- Si(100)-(2×1):H, one H per surface dimer atom, reaction Si-H* + CoCp2 → Si-Co(C5H5)* + CpH (ligand exchange on a hydrogen-ended surface), lateral cell area of 1.18 nm²: transition-state theory on HSE06-D3(BJ)//r2SCAN+rVV10 (remark: not checked against measurements; a spin crossing wasn't calculated; its electronic state is in doubt; the products lie above the transition state) log10 of the rate constant of crossing the barrier in s⁻¹ (from the adsorbed state, 100 °C) -0.5, log10 of the rate constant of crossing the barrier in s⁻¹ (from the adsorbed state, 200 °C) 2.4, log10 of the rate constant of crossing the barrier in s⁻¹ (from the adsorbed state, 300 °C) 4.3, log10 of the rate constant of crossing the barrier in s⁻¹ (from the adsorbed state, 400 °C) 5.6